Relaxed structures from a DFT study of chd adsorbed on Rh(111) precovered with 1.9 (MeCp) per nm²

They can include metastable forms and reference structures, such as a clean host or a free molecule. Learned potentials proposed many of the starting structures, and made any amorphous part.

A slab (C24H29Rh100), relaxed in rev-vdW-DF2 with the first 50 atoms held:
153
Lattice="13.4753 0 0 -6.7377 11.67 0 0 0 25" pbc="T T F"
Rh 0 1.556 6
Rh 2.695 1.556 6
Rh 5.39 1.556 6
Rh 8.085 1.556 6
Rh 10.78 1.556 6
Rh -1.347 3.89 6
Rh 1.348 3.89 6
Rh 4.043 3.89 6
Rh 6.738 3.89 6
Rh 9.433 3.89 6
Rh -2.695 6.224 6
Rh 0 6.224 6
Rh 2.695 6.224 6
Rh 5.39 6.224 6
Rh 8.085 6.224 6
Rh -4.043 8.558 6
Rh -1.347 8.558 6
Rh 1.348 8.558 6
Rh 4.043 8.558 6
Rh 6.738 8.558 6
Rh -5.39 10.892 6
Rh -2.695 10.892 6
Rh 0 10.892 6
Rh 2.695 10.892 6
Rh 5.39 10.892 6
Rh 1.348 0.778 8.2
Rh 4.043 0.778 8.2
Rh 6.738 0.778 8.2
Rh 9.433 0.778 8.2
Rh 12.128 0.778 8.2
Rh 0 3.112 8.2
Rh 2.695 3.112 8.2
Rh 5.39 3.112 8.2
Rh 8.085 3.112 8.2
Rh 10.78 3.112 8.2
Rh -1.347 5.446 8.2
Rh 1.348 5.446 8.2
Rh 4.043 5.446 8.2
Rh 6.738 5.446 8.2
Rh 9.433 5.446 8.2
Rh -2.695 7.78 8.2
Rh 0 7.78 8.2
Rh 2.695 7.78 8.2
Rh 5.39 7.78 8.2
Rh 8.085 7.78 8.2
Rh -4.043 10.114 8.2
Rh -1.347 10.114 8.2
Rh 1.348 10.114 8.2
Rh 4.043 10.114 8.2
Rh 6.738 10.114 8.2
Rh -0.003 9.336 10.338
Rh 2.693 0 10.374
Rh 10.783 0.001 10.374
Rh 13.471 0.001 10.392
Rh -1.343 2.336 10.395
Rh 1.351 2.328 10.394
Rh 4.024 2.332 10.377
Rh 6.733 2.336 10.372
Rh 9.443 2.327 10.352
Rh -2.676 4.653 10.368
Rh 0.002 4.664 10.375
Rh 2.691 4.663 10.362
Rh 5.397 4.681 10.396
Rh 8.087 4.663 10.363
Rh -1.337 6.99 10.37
Rh 1.338 6.998 10.371
Rh 4.051 7.001 10.382
Rh 6.739 7 10.367
Rh 9.429 6.998 10.373
Rh -2.7 9.344 10.372
Rh 8.078 9.342 10.361
Rh 2.695 9.353 10.372
Rh 5.391 9.356 10.37
Rh -1.366 11.667 10.376
Rh 1.354 11.665 10.367
Rh -0.003 1.554 12.493
Rh 5.41 1.576 12.503
Rh 8.055 1.562 12.5
Rh 4.043 3.89 12.523
Rh 9.441 3.88 12.496
Rh -2.723 6.232 12.496
Rh 2.697 6.249 12.499
Rh -4.044 8.524 12.504
Rh -1.338 8.566 12.503
Rh 1.324 8.569 12.507
Rh 4.028 8.551 12.493
Rh 6.742 8.57 12.51
Rh -0.006 10.874 12.502
Rh 10.757 1.561 12.588
Rh 1.362 3.909 12.589
Rh 8.074 6.204 12.605
Rh -5.389 10.865 12.584
Rh 2.707 1.551 12.722
Rh -1.354 3.902 12.715
Rh 6.765 3.873 12.652
Rh -0.004 6.259 12.729
Rh 5.359 6.251 12.728
Rh -2.673 10.871 12.722
Rh 2.651 10.882 12.724
Rh 5.372 10.878 12.721
C 10.725 1.032 14.627
H 4.156 4.131 14.627
C 0.909 4.206 14.629
C 7.512 5.763 14.617
C -4.917 11.084 14.624
C 11.884 0.112 14.697
C 9.529 0.171 14.697
C 2.008 0.88 14.691
C 3.415 1.171 14.747
C -0.454 3.631 14.688
C 7.22 4.306 14.677
C -1.415 4.699 14.741
C 0.725 5.67 14.706
C 6.34 6.628 14.701
C 4.666 10.427 14.745
C -3.561 10.505 14.698
C -0.68 5.987 14.785
C 5.017 6.111 14.85
C 3.182 10.457 14.783
C -2.58 11.556 14.785
H 8.126 3.719 14.908
H 6.518 7.696 14.891
H 12.846 0.419 15.104
H 8.569 0.544 15.063
H 1.245 1.547 15.089
H -0.645 2.634 15.083
H 8.427 6.132 15.109
H 1.506 6.332 15.087
H 4.243 6.837 15.12
H -3.384 9.491 15.065
H 6.195 0.504 15.176
H 10.733 1.975 15.186
H 3.832 2.074 15.196
H 1.725 3.743 15.196
H -2.418 4.607 15.167
H -2.275 7.385 15.207
H 2.639 8.398 15.175
H 5.224 9.596 15.185
H -5.731 10.602 15.179
C 4.788 4.706 15.361
H -0.637 8.069 15.362
H 1.321 9.566 15.416
H -0.844 10.435 15.405
C -1.243 7.167 15.528
C 2.403 9.412 15.534
C -1.28 11.436 15.531
H 5.907 2.857 15.617
C 6.086 3.943 15.632
H 4.167 4.75 16.277
H -1.258 6.952 16.614
H 2.647 9.463 16.613
H -1.449 11.609 16.611
H 6.428 4.193 16.658

A slab (C24H29Rh100), relaxed in rev-vdW-DF2 with the first 50 atoms held:
153
Lattice="13.4753 0 0 -6.7377 11.67 0 0 0 25" pbc="T T F"
Rh 0 1.556 6
Rh 2.695 1.556 6
Rh 5.39 1.556 6
Rh 8.085 1.556 6
Rh 10.78 1.556 6
Rh -1.347 3.89 6
Rh 1.348 3.89 6
Rh 4.043 3.89 6
Rh 6.738 3.89 6
Rh 9.433 3.89 6
Rh -2.695 6.224 6
Rh 0 6.224 6
Rh 2.695 6.224 6
Rh 5.39 6.224 6
Rh 8.085 6.224 6
Rh -4.043 8.558 6
Rh -1.347 8.558 6
Rh 1.348 8.558 6
Rh 4.043 8.558 6
Rh 6.738 8.558 6
Rh -5.39 10.892 6
Rh -2.695 10.892 6
Rh 0 10.892 6
Rh 2.695 10.892 6
Rh 5.39 10.892 6
Rh 1.348 0.778 8.2
Rh 4.043 0.778 8.2
Rh 6.738 0.778 8.2
Rh 9.433 0.778 8.2
Rh 12.128 0.778 8.2
Rh 0 3.112 8.2
Rh 2.695 3.112 8.2
Rh 5.39 3.112 8.2
Rh 8.085 3.112 8.2
Rh 10.78 3.112 8.2
Rh -1.347 5.446 8.2
Rh 1.348 5.446 8.2
Rh 4.043 5.446 8.2
Rh 6.738 5.446 8.2
Rh 9.433 5.446 8.2
Rh -2.695 7.78 8.2
Rh 0 7.78 8.2
Rh 2.695 7.78 8.2
Rh 5.39 7.78 8.2
Rh 8.085 7.78 8.2
Rh -4.043 10.114 8.2
Rh -1.347 10.114 8.2
Rh 1.348 10.114 8.2
Rh 4.043 10.114 8.2
Rh 6.738 10.114 8.2
Rh 1.348 7 10.336
Rh -0.001 -0.001 10.397
Rh 8.077 0.008 10.386
Rh -1.338 2.317 10.373
Rh 1.345 2.329 10.38
Rh 4.036 2.327 10.363
Rh 6.739 2.336 10.363
Rh 9.415 2.332 10.401
Rh 0.007 4.657 10.369
Rh 2.682 4.659 10.374
Rh 5.397 4.672 10.368
Rh 8.094 4.673 10.357
Rh 10.781 4.662 10.37
Rh -4.039 7.015 10.355
Rh -1.347 7.015 10.374
Rh 4.045 7.005 10.367
Rh 6.742 7.021 10.364
Rh -5.387 9.342 10.387
Rh -2.692 9.337 10.377
Rh -0.007 9.335 10.367
Rh 2.713 9.326 10.373
Rh 5.394 9.338 10.379
Rh -4.043 11.666 10.39
Rh -1.364 11.666 10.367
Rh 4.051 11.665 10.365
Rh 5.372 1.563 12.508
Rh 10.772 1.553 12.52
Rh -1.372 3.899 12.504
Rh 4.069 3.908 12.496
Rh -2.688 6.198 12.495
Rh 0.022 6.229 12.507
Rh 2.677 6.232 12.509
Rh 5.389 6.2 12.498
Rh 8.094 6.238 12.493
Rh 1.348 8.531 12.505
Rh -5.39 10.892 12.491
Rh 0.012 10.881 12.498
Rh 2.675 10.888 12.495
Rh 2.711 1.586 12.607
Rh 6.762 3.906 12.595
Rh -4.02 8.533 12.615
Rh 5.35 10.883 12.634
Rh 8.06 1.523 12.726
Rh -0.01 1.556 12.702
Rh 1.358 3.921 12.735
Rh 9.434 3.923 12.653
Rh -1.321 8.527 12.725
Rh 4.015 8.534 12.726
Rh 6.751 8.554 12.674
Rh -2.687 10.899 12.696
C 2.212 1.915 14.642
C 7.402 3.705 14.612
C -3.456 8.806 14.647
C 0.868 1.294 14.683
H 10.409 1.493 14.667
C -0.13 2.328 14.725
C 7.187 2.269 14.694
C 0.571 3.625 14.747
C 8.826 4.13 14.674
C 4.747 7.907 14.712
C 6.217 8.003 14.693
C -1.154 9.378 14.731
C 6.558 9.401 14.676
C 5.32 10.211 14.657
C -3.325 10.281 14.686
C -1.93 10.632 14.713
C 1.99 3.382 14.756
C -2.072 8.267 14.751
C 4.195 9.237 14.761
C 8.258 1.342 14.86
H 6.159 1.924 14.871
H 8.913 5.206 14.906
H 3.998 4.162 15.04
H -2.375 6.135 15.046
H 0.7 0.29 15.073
H 7.958 0.328 15.146
H -1.127 2.202 15.145
H 6.646 4.341 15.102
H 4.227 7.031 15.105
H 6.858 7.21 15.082
H -0.14 9.326 15.132
H 7.503 9.788 15.057
H 2.463 10.477 15.109
H -4.109 10.925 15.081
H -1.538 11.562 15.129
H 3.03 1.474 15.227
H 0.111 4.528 15.153
H -4.242 8.317 15.237
H 5.265 11.128 15.26
C 9.602 1.796 15.388
H 2.69 5.319 15.404
H -0.727 6.711 15.404
H 2.207 8.746 15.436
C 2.981 4.26 15.466
C -1.793 6.975 15.467
C 2.936 9.567 15.509
C 9.671 3.304 15.641
H 10.717 3.653 15.629
H 9.836 1.239 16.316
H 3.034 3.969 16.533
H -2.07 7.075 16.535
H 3.168 9.742 16.578
H 9.285 3.502 16.664

A slab (C24H29Rh100), relaxed in rev-vdW-DF2 with the first 50 atoms held:
153
Lattice="13.4753 0 0 -6.7377 11.67 0 0 0 25" pbc="T T F"
Rh 0 1.556 6
Rh 2.695 1.556 6
Rh 5.39 1.556 6
Rh 8.085 1.556 6
Rh 10.78 1.556 6
Rh -1.347 3.89 6
Rh 1.348 3.89 6
Rh 4.043 3.89 6
Rh 6.738 3.89 6
Rh 9.433 3.89 6
Rh -2.695 6.224 6
Rh 0 6.224 6
Rh 2.695 6.224 6
Rh 5.39 6.224 6
Rh 8.085 6.224 6
Rh -4.043 8.558 6
Rh -1.347 8.558 6
Rh 1.348 8.558 6
Rh 4.043 8.558 6
Rh 6.738 8.558 6
Rh -5.39 10.892 6
Rh -2.695 10.892 6
Rh 0 10.892 6
Rh 2.695 10.892 6
Rh 5.39 10.892 6
Rh 1.348 0.778 8.2
Rh 4.043 0.778 8.2
Rh 6.738 0.778 8.2
Rh 9.433 0.778 8.2
Rh 12.128 0.778 8.2
Rh 0 3.112 8.2
Rh 2.695 3.112 8.2
Rh 5.39 3.112 8.2
Rh 8.085 3.112 8.2
Rh 10.78 3.112 8.2
Rh -1.347 5.446 8.2
Rh 1.348 5.446 8.2
Rh 4.043 5.446 8.2
Rh 6.738 5.446 8.2
Rh 9.433 5.446 8.2
Rh -2.695 7.78 8.2
Rh 0 7.78 8.2
Rh 2.695 7.78 8.2
Rh 5.39 7.78 8.2
Rh 8.085 7.78 8.2
Rh -4.043 10.114 8.2
Rh -1.347 10.114 8.2
Rh 1.348 10.114 8.2
Rh 4.043 10.114 8.2
Rh 6.738 10.114 8.2
Rh 1.351 11.666 10.341
Rh 2.687 0.016 10.364
Rh 5.387 0.01 10.366
Rh 13.469 0.005 10.37
Rh 1.35 2.335 10.39
Rh 4.039 2.336 10.376
Rh 6.723 2.323 10.379
Rh 9.45 2.329 10.376
Rh 12.124 2.33 10.382
Rh -2.695 4.68 10.354
Rh 0.008 4.672 10.366
Rh 2.699 4.673 10.398
Rh 5.38 4.662 10.359
Rh 8.08 4.667 10.358
Rh -4.047 7.009 10.382
Rh -1.349 6.997 10.374
Rh 1.35 7 10.375
Rh 4.029 6.991 10.376
Rh 6.744 6.995 10.364
Rh -5.373 9.331 10.374
Rh -2.698 9.338 10.376
Rh 0.001 9.324 10.371
Rh 2.684 9.328 10.371
Rh 5.39 9.337 10.382
Rh 4.053 11.668 10.373
Rh 8.085 1.544 12.506
Rh -1.359 3.917 12.508
Rh 1.32 3.887 12.501
Rh 6.752 3.896 12.502
Rh 9.427 3.866 12.493
Rh 5.403 6.21 12.512
Rh 6.729 8.537 12.51
Rh -1.357 8.591 12.494
Rh 4.056 8.555 12.495
Rh -5.385 10.893 12.498
Rh -2.693 10.888 12.496
Rh 0.015 10.91 12.506
Rh 2.665 10.896 12.509
Rh -0.02 1.565 12.599
Rh 4.073 3.896 12.615
Rh -2.731 6.214 12.599
Rh -0.011 6.215 12.591
Rh 2.684 1.558 12.678
Rh 5.416 1.55 12.73
Rh 8.076 6.179 12.652
Rh -4.051 8.594 12.729
Rh 1.332 8.585 12.692
Rh 5.391 10.861 12.684
Rh 10.757 1.562 12.751
Rh 2.704 6.233 12.751
C -0.524 1.244 14.636
C 4.103 3.265 14.642
C -3.366 6.492 14.611
C 0.431 6.536 14.63
H 6.913 8.416 14.635
C 10.65 0.683 14.745
C 4.715 0.977 14.73
C 3.24 1.051 14.703
C 2.876 2.442 14.666
C 1.804 5.991 14.727
C 8.72 5.962 14.66
C -3.268 7.946 14.7
C 0.584 8.007 14.67
C 1.981 8.333 14.728
C 4.688 11.094 14.708
C 6.083 11.442 14.669
C 11.573 1.787 14.766
C 5.244 2.317 14.756
C 2.757 7.071 14.794
C -4.419 8.778 14.846
H 8.715 4.881 14.877
H -2.284 8.379 14.914
H 1.925 2.834 15.028
H -0.199 8.675 15.032
H 6.882 10.796 15.035
H 5.248 0.111 15.13
H 2.608 0.262 15.114
H 6.889 3.675 15.108
H -1.521 3.89 15.076
H -2.586 5.923 15.141
H -4.219 9.817 15.131
H 4.305 10.162 15.124
H 9.644 0.732 15.168
H 0.271 1.714 15.227
H 4.139 4.181 15.242
H 1.995 5.004 15.151
H -0.376 6.059 15.198
H 2.365 9.262 15.152
H 4.714 7.86 15.261
H 7.288 1.959 15.378
H 10.278 3.388 15.433
H 4.602 6.1 15.395
C 7.749 8.212 15.361
C 6.496 2.715 15.486
C 11.331 3.077 15.493
H 6.804 6.274 15.632
C 7.814 6.709 15.633
C 4.05 7.034 15.561
H 7.455 8.754 16.28
H 6.272 2.843 16.563
H 11.604 2.959 16.559
H 3.847 7.132 16.645
H 8.229 6.555 16.652

A slab (C24H29Rh100), relaxed in rev-vdW-DF2 with the first 50 atoms held:
153
Lattice="13.4753 0 0 -6.7377 11.67 0 0 0 25" pbc="T T F"
Rh 0 1.556 6
Rh 2.695 1.556 6
Rh 5.39 1.556 6
Rh 8.085 1.556 6
Rh 10.78 1.556 6
Rh -1.347 3.89 6
Rh 1.348 3.89 6
Rh 4.043 3.89 6
Rh 6.738 3.89 6
Rh 9.433 3.89 6
Rh -2.695 6.224 6
Rh 0 6.224 6
Rh 2.695 6.224 6
Rh 5.39 6.224 6
Rh 8.085 6.224 6
Rh -4.043 8.558 6
Rh -1.347 8.558 6
Rh 1.348 8.558 6
Rh 4.043 8.558 6
Rh 6.738 8.558 6
Rh -5.39 10.892 6
Rh -2.695 10.892 6
Rh 0 10.892 6
Rh 2.695 10.892 6
Rh 5.39 10.892 6
Rh 1.348 0.778 8.2
Rh 4.043 0.778 8.2
Rh 6.738 0.778 8.2
Rh 9.433 0.778 8.2
Rh 12.128 0.778 8.2
Rh 0 3.112 8.2
Rh 2.695 3.112 8.2
Rh 5.39 3.112 8.2
Rh 8.085 3.112 8.2
Rh 10.78 3.112 8.2
Rh -1.347 5.446 8.2
Rh 1.348 5.446 8.2
Rh 4.043 5.446 8.2
Rh 6.738 5.446 8.2
Rh 9.433 5.446 8.2
Rh -2.695 7.78 8.2
Rh 0 7.78 8.2
Rh 2.695 7.78 8.2
Rh 5.39 7.78 8.2
Rh 8.085 7.78 8.2
Rh -4.043 10.114 8.2
Rh -1.347 10.114 8.2
Rh 1.348 10.114 8.2
Rh 4.043 10.114 8.2
Rh 6.738 10.114 8.2
Rh 2.693 0.002 10.336
Rh 5.395 0.017 10.369
Rh 8.089 0.017 10.37
Rh 10.787 0.003 10.377
Rh 13.467 0.01 10.381
Rh 1.331 2.34 10.38
Rh 4.052 2.331 10.366
Rh 6.741 2.335 10.377
Rh 9.429 2.321 10.404
Rh 12.124 2.33 10.373
Rh -0.004 4.678 10.358
Rh 2.701 4.679 10.377
Rh 5.4 4.665 10.355
Rh 8.082 4.666 10.378
Rh 10.774 4.671 10.362
Rh -1.346 6.997 10.371
Rh 1.352 7.003 10.37
Rh 4.035 6.997 10.383
Rh 6.75 6.998 10.366
Rh 9.429 7.005 10.383
Rh -5.367 9.323 10.38
Rh -2.689 9.331 10.362
Rh 0.011 9.332 10.384
Rh 2.688 9.337 10.373
Rh 5.394 9.337 10.377
Rh 2.686 1.553 12.503
Rh -1.345 3.921 12.509
Rh 1.36 3.883 12.502
Rh 4.029 3.9 12.503
Rh 9.432 3.888 12.485
Rh 5.407 6.221 12.509
Rh -1.348 8.59 12.493
Rh 4.067 8.586 12.508
Rh 6.734 8.562 12.517
Rh -5.372 10.898 12.499
Rh -2.713 10.905 12.495
Rh -0.001 10.879 12.501
Rh 2.685 10.887 12.509
Rh 6.714 3.894 12.604
Rh -2.723 6.207 12.583
Rh -0.004 6.226 12.586
Rh 5.404 10.892 12.633
Rh 5.339 1.54 12.714
Rh 8.055 1.546 12.72
Rh 0.027 1.581 12.722
Rh 10.767 1.562 12.682
Rh 2.716 6.218 12.722
Rh 8.076 6.2 12.662
Rh -4.033 8.596 12.718
Rh 1.356 8.574 12.716
C 6.651 3.318 14.636
C -3.319 6.441 14.601
C 0.438 6.534 14.627
C 10.957 0.746 14.688
C 7.317 1.04 14.735
C 11.342 2.134 14.687
C -0.661 2.189 14.706
C 7.806 2.391 14.707
C 5.451 2.463 14.696
C 1.768 5.897 14.697
C 8.742 5.984 14.667
C -3.147 7.884 14.675
C 0.691 7.994 14.699
C 2.111 8.219 14.737
H 7.069 8.549 14.695
C 5.434 11.574 14.656
C -0.153 0.844 14.757
C 5.836 1.076 14.771
C 2.796 6.903 14.778
C -4.248 8.775 14.848
H 8.696 4.91 14.897
H -2.136 8.27 14.855
H 10.006 0.372 15.071
H 8.761 2.695 15.133
H 4.487 2.834 15.056
H -0.119 3.046 15.113
H 10.743 2.954 15.086
H 1.907 4.876 15.066
H -2.561 5.828 15.114
H -0.038 8.698 15.104
H -3.97 9.794 15.13
H -5.192 11.231 15.094
H 7.861 0.192 15.16
H 6.665 4.255 15.203
H -0.398 6.097 15.187
H 4.842 7.457 15.201
H 2.58 9.113 15.156
H 5.459 10.644 15.24
H -1.431 10.682 15.154
H 3.975 0.173 15.384
H 1.851 1.283 15.417
H 4.495 5.719 15.39
C 7.904 8.285 15.398
C 5.056 0.025 15.51
C 1.1 0.482 15.495
C 4.084 6.73 15.533
H 6.86 6.403 15.677
C 7.894 6.778 15.658
H 7.671 8.837 16.328
H 5.29 0.076 16.591
H 0.87 0.312 16.565
H 3.91 6.884 16.616
H 8.317 6.595 16.669
